First-principles data

ZnHf4N3 (P63/mmc) | r²SCAN | magnetic moment 0.00 μ_B/atom
Ag3AsO4 (P-43n) | r²SCAN | magnetic moment 0.00 μ_B/atom
Be2 Ge1 N4 Si1 (Pc) | r²SCAN | magnetic moment 0.00 μ_B/atom
Co1 La5 Pb3 (P6_3/mcm) | r²SCAN | magnetic moment 0.00 μ_B/atom
Er3TlS (Pnma) | r²SCAN (remark: 4f moments left out) | magnetic moment 0.00 μ_B/atom
CuIn3Se5 (P1) | r²SCAN | magnetic moment 0.00 μ_B/atom
H1 I1 S1 Sr1 (P6_3mc) | HSE06+D3 | magnetic moment 0.00 μ_B/atom
Be4 Ru1 (I4/m) | r²SCAN | magnetic moment 0.00 μ_B/atom